[r²SCAN] amorphous mixed oxide of indium, gallium and zinc in the atomic proportions 5:1:3, O atom (neighbours In at 2.12 Å (which has 6 O), In at 2.12 Å (4 O), In at 2.14 Å (4 O), In at 2.23 Å (6 O); 2.61 Å from the defect) at an O vacancy (charge +1; the missing O was bonded to 4 In; nearest metals In at 2.0 Å, In at 2.3 Å, In at 2.4 Å, In at 2.6 Å and In at 3.7 Å) (remark: not checked against measurements; a learned potential made the glass; it may ionize in a larger cell; this form is never the stable one in HSE06): ¹⁷O a_iso = -68.1 MHz, principal ¹⁷O hyperfine coupling constant of smallest magnitude = -56.0 MHz, principal ¹⁷O HFCC (middle in magnitude) = -56.3 MHz, largest-magnitude principal value of the ¹⁷O hyperfine tensor = -92.1 MHz
[r²SCAN+rVV10] Sc-substituted wurtzite AlN (41.7% cation-site substitution), (0001)-oriented film at +3% biaxial strain, single Al28Sc20N48 special quasirandom structure: V/N_cation = 23.53 Å³, ratio of the c to the a lattice parameter = 1.374, internal parameter u averaged over the cell = 0.4315, (σxx + σyy)/2 with z along the plane normal, tensile positive = 4.8 GPa
[r²SCAN on HSE06 geometries] 4H-silicon carbide, complex formed by a missing C atom and an O dopant on a C site, 4H polytype, charge +1, spin 1/2, on the hexagonal site of C and the quasi-cubic site of C, about Cs symmetry, nucleus: Si with 4 C at 1.88 to 1.90 Å, 3.06 Å from the atom with the most spin, mean of 2 alike: net unpaired spin inside the atomic Voronoi polyhedron = 0.016 electrons
[scalar-relativistic MP2] isolated Fe⁰–Re⁰ atom pair, lowest state found, referenced to the free atoms (remark: not checked against measurements; lacks spin-orbit coupling, which matters here; less sure, as one determinant describes the pair poorly; far from CCSD(T), as second order isn't enough): E_int at R = 1.6 Å = -0.793 eV
[RPBE//rev-vdW-DF2] MoO(HCl)NCl3 on Mo/N-terminated β-Mo2N(001) (remark: the same calculation in rev-vdW-DF2 missed its lab check; some starts fell apart, so it may be short-lived): formation energy relative to Mo(s), HCl(g), NH3(g), H2O(g) and H2(g) = -2.68 eV
[optB86b-vdW] 3-layer stack of WSi2N4 in AbBcBbA BcCaCcB AbBcBbA stacking, stacking sequence read from the bottom up, capital letters denote anions (remark: not checked against measurements): cell parameter a (kept at the isolated-layer value) = 2.908 angstrom, per-interface interlayer cohesive energy = 27.48 meV/Å², electrostatic potential difference (vacuum above minus vacuum below) = 0.0 mV, 2D sheet polarization normal to the plane (positive toward the top) = 0.000 pC/m
[r²SCAN on r²SCAN+rVV10 geometries] bare monoclinic HfO2(-111), surface Hf atom (bonded to 6 O, and to Cl of the adsorbate; 1.3 Å below the adsorbate-free surface's top heavy atom) beside intact adsorbed AlMe2Cl, coverage 0.76 per nm²: ground-state partial charge on Hf from Bader analysis = 2.63 e, final-state Bader charge of Hf, including the core-hole charge = 2.75 e
[r²SCAN+rVV10//rev-vdW-DF2] SiH(CH3)3 on the (0001) surface of cobalt (remark: the same calculation in rev-vdW-DF2 missed its lab check on binding energies; some starts fell apart, so it may be short-lived): harmonic Gibbs free energy of adsorption at 10 Pa and 200 °C = 0.62 eV, harmonic Gibbs free energy of adsorption at 10 Pa and 300 °C = 0.83 eV, harmonic Gibbs free energy of adsorption at 10 Pa and 400 °C = 1.04 eV
[r²SCAN ΔSCF on r²SCAN+rVV10 geometries] bare (110) face of RuAl, surface Ru atom (bonded to 6 Al and 4 Ru, and to Cl of the adsorbate; 0.1 Å above the adsorbate-free surface's top heavy atom; one of 5 alike) beside reacted TiCl4 (split into Cl3Ti (on Al and Ru) and Cl (on Al and Ru)), θ = 1.00 nm⁻² (remark: its lab check passed, but had no case like this; its calibration, in a metal, may not carry over; other products may be lower): binding energy Eb of the ruthenium 3d5/2 level with respect to the Fermi energy after calibration to one experimental line = 278.63 eV
[RPBE ΔSCF on r²SCAN+rVV10 geometries] gaseous tricarbonyl(2,3-dimethylbutadiene)ruthenium (Ru(dmbd)(CO)3), Ru atom (bonded to 7 C), isolated-molecule calculation (remark: its lab check passed, but lacked some of these elements; less sure for a transition metal in a compound): core-level Ru 3d5/2 binding-energy shift (relative to Ru bonded to 10 C in gaseous RuCp2) = 1.55 eV
[transition-state theory on r²SCAN+rVV10 (no better than guessing on published processes)] bare Cu(111) as against amorphous SiO2 with 4.1 × 10¹⁴ OH/cm², initial uptake of pentakis(dimethylamido)tantalum after the inhibitor bis(dimethylamino)dimethylsilane (100 Pa; a full layer wherever it stays), precursor gas at 10 Pa (remark: this method missed its lab check on sticking probabilities; first steps on ideal surfaces, not a film's selectivity; one patch of a glass that a learned potential made; the slab has a lower form; this approach missed its lab check on selectivity; uptake on Cu(111) may be too high; uptake on SiO2 may be too high): log10 of the uptake selectivity for Cu(111) over SiO2 (ratio of rates) at 150 °C = 16.0, log10 of the uptake selectivity for Cu(111) over SiO2 (ratio of rates) at 250 °C = 14.8, log10 of the uptake selectivity for Cu(111) over SiO2 (ratio of rates) at 350 °C = 13.8
[r²SCAN+rVV10] Ru(0001) (clean surface), reaction C2H3O2* → C2H3O* + O* at a full inhibitor layer of acetic acid (bound by AcOH → C2H3O2* + ½ H2; 7.6 per nm²), simulation cell cross-section 1.57 nm² (remark: this method missed its lab check on layers' densities and losses; other bonds change too): activation energy barrier = 2.78 eV
[r²SCAN] amorphous InGaZnO4 of low density (4.75 g/cm³), Zn atom (bonded to 4 O; 3.56 Å from the defect) at interstitial H (charge -1; as H on metal; nearest metals Ga at 1.7 Å, In at 2.0 Å, In at 2.4 Å, In at 3.2 Å and Ga at 3.4 Å) (remark: such values missed their lab check; a learned potential made the glass; usually not the lowest form at this charge): zinc-67 quadrupolar coupling C_Q = 21.7 MHz, asymmetry parameter of the nuclear quadrupole interaction = 0.77
[optB88-vdW//rev-vdW-DF2] the reaction SiI3N(C(CH3)(NCH3))(CH3)* → Me-amd* + SiI3* on Si-terminated MnP-type RhSi(011) (axes b < a < c), Me-amd: N,N'-dimethylacetamidinate (remark: the same calculation in rev-vdW-DF2 missed its lab check; only an estimate, as no saddle converged; a reactant or product has no intact minimum; further bonds break past the saddle): transition-state energy relative to the gas-phase reactant = -1.17 eV
[RPBE//rev-vdW-DF2] CH3OH(a) → CH3O(a) + H(a) on the Pt(111) facet (remark: not checked against measurements): ΔrE for separately adsorbed species = 0.85 eV
[HSE06 on r²SCAN+rVV10 geometries] hexagonal 4H polymorph of LaYO3, fully optimized at 0 GPa (remark: not checked against measurements; the 4H hexagonal cell is probably only metastable; the 4H hexagonal cell is partly reconstructed; the 4H hexagonal cell's phonons weren't tested): total energy with respect to the perovskite phase = 396.0 meV per formula unit
[GGA-PBEsol] Te diffusion along the Σ9 (221)[1-10] STGB in fcc Ag (remark: the same calculation in r2SCAN missed its lab check): Arrhenius activation energy for diffusion along [1-10], including any point-defect formation term = 0.67 eV, Arrhenius activation energy for diffusion along [11-4], including any point-defect formation term = 0.73 eV
[B3LYP-D4/C-PCM] first transition state in the aqueous cleavage of the Sn-N bond of Sn(OH)3-NHSn(OH)3 (a cluster model of the oxidised surface of a nitride of Sn) by HF with H3O⁺, 3 further explicit waters, etchant at 1 mol/L, its parts already together, a path on which the metal first binds the new group; at this point: Sn-F forms: internuclear distance of the scissile Sn–N bond to the leaving group = 2.109 angstrom, magnitude of the imaginary vibrational frequency = 101 cm^-1, r(Sn–F, forming) = 2.726 angstrom, attack angle relative to the bond to the leaving group = 73 deg
[ωB97X-D3(BJ)] reactant complex of the gas-phase reaction HfCp2Cl2 + SiH3OSiOSiH3 → Hf(SiCl(OSiH3)2)Cp2Cl, singlet; second reactant: a molecular model of a twofold Si, which is a silylene; surface modeled: silica: entropy difference ΔS vs. free reactants (298 K, 1 bar) = -183.8 J/(mol K), Hirshfeld charge of the first reactant fragment = 0.15 e
[PBE0-D3(BJ)//ωB97X-D3(BJ)] gaseous RuO, name: ruthenium monoxide (remark: not checked against measurements; a ground state's spin is unsure): ionization energy (adiabatic) = 8.81 eV
[HSE06] 2H-tungsten diselenide, C dopant on a W site: r_min(C–Se), charge state q = +1 = 1.94 angstrom, C off-site displacement, q = +1 = 1.31 angstrom, r_min(C–Se), charge state q = 0 = 1.94 angstrom, C off-site displacement, q = 0 = 1.34 angstrom, r_min(C–Se), charge state q = -1 = 1.94 angstrom, C off-site displacement, q = -1 = 1.32 angstrom
[transition-state theory on ωB97M-V//r²SCAN+rVV10] amorphous Al2O3 with 7.2 OH per nm², HfI4 adsorbed, 1.11 nm² cell (remark: not checked against measurements; includes a surface proton's move; one patch of a glass that a learned potential made; the slab has a lower form): Arrhenius parameter Ea of molecular desorption at 250 °C = 2.66 eV, log10 of the rate coefficient for molecular desorption in s⁻¹ at 150 °C = -12.9, log10 of the rate coefficient for molecular desorption in s⁻¹ at 250 °C = -6.8, log10 of the rate coefficient for molecular desorption in s⁻¹ at 350 °C = -2.7, log10 of the rate coefficient for molecular desorption in s⁻¹ at 450 °C = 0.2
[a collision-limit estimate on CCSD(T)//PBE0-D3(BJ)] the gas-phase reaction CoCl2(py) → CoCl2 + pyridine, py: pyridine (remark: not checked against measurements; the program warned about an electronic state): log10 of an upper bound on the high-pressure rate constant in s⁻¹ at 200 °C = 2.9, log10 of an upper bound on the high-pressure rate constant in s⁻¹ at 300 °C = 5.5, log10 of an upper bound on the high-pressure rate constant in s⁻¹ at 400 °C = 7.2
[HSE06] α-quartz silicon dioxide, complex formed by a H interstitial and a Hf dopant on a Si site, charge 0, spin 1/2, about C1 symmetry, nucleus: O with 2 Si at 1.61 Å, 2.53 Å from the atom with the most spin (remark: this charge is never the stable one): integrated p spin density inside the atomic PAW sphere = 0.012 electrons